DFT results

Calculations on a single Bi_ad on clean NiSi(010) (standard Pnma setting, b shorter than a and c) with r²SCAN+rVV10 (remark: probably depends on the cell's size; the thin slab distorts; the surface is metastable, as it has a lower form) yield a d_min(adatom–Si) at the saddle point of the lowest-energy hopping path of 2.62 angstrom, a h_TS of the easiest hop (zero at the clean surface's outermost atom) of 2.05 angstrom, a Bader charge at the transition state for the most favourable hop of 0.07 e and an absolute value of the Hirshfeld-projected spin moment on the adatom, easiest-hop TS of 0.00 μ_B.